Simulation summary

We ran r²SCAN+rVV10 on atomic H adsorbed on hydroxylated β-Ga2O3(010), with 5.8 terminal OH and 5.8 bridging OH per nm² (0.73 adsorbates per nm²) (remark: not checked against measurements; a self-trapped state could be lower; the gap nearly closes, so it's sensitive to the cell and method) and found that its adsorption energy (negative if bound) is -1.40 eV and its adsorption energy (against half a free H2 molecule) is 0.94 eV.
When the aqueous cleavage of the Ge-O bond of GeF3-OGe(OH)3 (a cluster model of GeO2) by HF (3 further explicit waters, etchant at 1 mol/L, associative path) is calculated with ωB97M-V/SMD//B3LYP-D4 (remark: this method missed its lab check), the gas-phase electronic part of the Gibbs energy barrier at 25 °C is -24.3 kJ/mol, the continuum solvation part of the Gibbs energy barrier at 25 °C is 56.8 kJ/mol, the zero-point part of the Gibbs energy barrier at 25 °C is -0.3 kJ/mol, the thermal enthalpy part of the Gibbs energy barrier at 25 °C is -1.5 kJ/mol and the entropic (-TΔS) part of the Gibbs energy barrier at 25 °C is 2.1 kJ/mol.
We ran r²SCAN+rVV10 on rescaled rev-vdW-DF2 geometries on near-surface diffusion of atomic O into the Cu(100) slab (O coverage 1.7 × 10¹⁴ cm⁻², on-surface → subsurface (to 2.15 Å depth), lowest-energy site for each) and found that its overall barrier (without zero-point energy) is 2.64 eV.
We ran rev-vdW-DF2//r²SCAN+rVV10 on the reaction [C7H17NO2Si]H* + Ru(EtCp)2 → [C7H17NO2Si]Ru(EtCp)* + EtCpH (Ru(EtCp)2 = bis(ethylcyclopentadienyl)ruthenium) at a full inhibitor layer of (3-aminopropyl)triethoxysilane (bound by APTES + H* → SiC7H18NO2* + C2H6O; 1.4 per nm²) on amorphous SiO₂ with 4.1 OH per 100 Å² of surface (simulation cell cross-section 1.45 nm²) (remark: not checked against measurements; one patch of a glass that a learned potential made; the slab has a lower form) and found that its reaction energy (from the separated reactants to the adsorbed products) is 1.33 eV.
We ran harmonic transition-state theory on rev-vdW-DF2 on *CH₃CH₂OH + *Cl → *CH₃CH₂O + *HCl on Mo(110) (remark: this method missed its lab check on barriers) and found that its log10 of the forward rate constant in s⁻¹ (200 °C, per site at unit coverages) is 0.9, its log10 of the forward rate constant in s⁻¹ (300 °C, per site at unit coverages) is 3.1, its log10 of the forward rate constant in s⁻¹ (400 °C, per site at unit coverages) is 4.6 and its log10 of the backward rate constant in s⁻¹ (300 °C, per site at unit coverages) is 8.6.
We ran HSE06 ΔSCF on r²SCAN+rVV10 geometries on an F atom (bonded to W; one of 6 alike) of gaseous tungsten hexafluoride (WF6) (free molecule) (remark: its lab check passed, but lacked some of these elements) and found that its core-level F 1s binding energy (from the vacuum level, calibrated to one measured line) is 693.45 eV and its core-level F 1s binding-energy shift (relative to F bonded to H in gaseous HF) is -0.86 eV.
We ran a collision-limit estimate on PBE0-D3(BJ) on the gas-phase reaction TaMe5 → TaMe4 + Me (remark: not checked against measurements) and found that its log10 of an upper bound on the high-pressure rate constant in s⁻¹ (200 °C) is -5.8, its log10 of an upper bound on the high-pressure rate constant in s⁻¹ (300 °C) is -1.4 and its log10 of an upper bound on the high-pressure rate constant in s⁻¹ (400 °C) is 1.6.
When CH adspecies on the Si-terminated (011) surface of PtSi (cell axes b < a < c) is calculated with rev-vdW-DF2 (remark: the surface itself rearranges), the shortest bond from adsorbate C to surface Si is 1.85 Å, the shortest bond from adsorbate C to surface Pt is 2.31 Å and the C-H bond length within the adsorbate is 1.10 Å.
When Ru(acac)3 adsorbed on Ru(0001) precovered with 5.7 NH per nm² (1.59 nm² cell, acac: acetylacetonate) is calculated with r²SCAN+rVV10//rev-vdW-DF2 (remark: the same calculation in rev-vdW-DF2 missed its lab check on clean surfaces), the adsorption energy (negative if bound) is -2.29 eV and the change in adsorption energy from the clean surface (positive if weaker) is 1.51 eV.
When the aqueous equilibrium [Hf(OH)2(H2O)6]²⁺ + HF ⇌ [HfF(OH)(H2O)5]²⁺ + 2 H2O is calculated with PBE0-D3(BJ)/SMD//B3LYP-D4 with 12 explicit outer waters (remark: not checked against measurements, and ωB97M-V/SMD's mean absolute error on binding constants is 1.8 log units), the log10 of the equilibrium constant at 25 °C is 11.2.
When interstitial O at the coincidence interface of B20 CoSi(001) with Ta-terminated WC-type TaN(0001) (one impurity atom per 1.54 nm², near-coincidence match of 8:21 surface cells, in-plane rotation 0°, misfit accommodated by straining TaN -0.5% and -1.5%) is calculated with RPBE (remark: the same calculation in r2SCAN missed its lab check; an idealized interface, with no sites tried inside the TaN; the interface was relaxed in a higher electronic state; the host has moments that may be an artifact; the conductor would break within itself first), the Rice-Wang change in the work of separation per solute atom (negative if embrittling) (solute on the CoSi fracture surface) is -0.43 eV.
When the gas-phase dissociative ionization e⁻ + GaH(OMe) → GaH⁺ + OCH3 + 2 e⁻ is calculated with PBE0-D3(BJ)//ωB97X-D3(BJ) (remark: not checked against measurements), the thermochemical threshold energy at 0 K is 10.61 eV.